Simulation summary

formula; space group; functional; result
Sc6Ga2Al; P-62m, hexagonal; DFT (r2SCAN); "bandwidth of hyperbolic dispersion 0.00 eV; avg. Im ε_inter for λ from 800 to 2500 nm 25"
C2H6N8O5; P-1, triclinic; DFT (r2SCAN); r2SCAN gap without SOC 3.83 eV
NaPbVO4; P21/m; r2SCAN+rVV10; "shortest V–O bond length 1.69 Å; shortest Pb–O bond length 2.31 Å; shortest Na–O bond length 2.35 Å"
Ba4CuInS6; P21/c, monoclinic; r2SCAN+rVV10; "conduction-band effective mass at 2° from the a axis 0.37 m_0; m_e*[010] 0.65 m_0; electron effective mass at 2° from c* 1.2 m_0"
Sc6MgHf2; P-6m2; DFT (r2SCAN); magnetic moment per atom 0.00 μ_B/atom
ScNi9Al2; P4/mmm, tetragonal; DFT (r2SCAN); "lightness (L*) 84; CIELAB a* -2; CIELAB b* 8; CIELAB chroma C* 8"
LaMgSi; C2/m, monoclinic; DFT (r2SCAN); E_f -0.54 eV per atom
Bi(N3)3; P-1, triclinic; r2SCAN+rVV10; "dE_g/dP -128 meV/GPa; calculated V(dE_g/dV) 3.12 eV; calculated V(∂E_g^dir/∂V) 2.73 eV; K 24.5 GPa"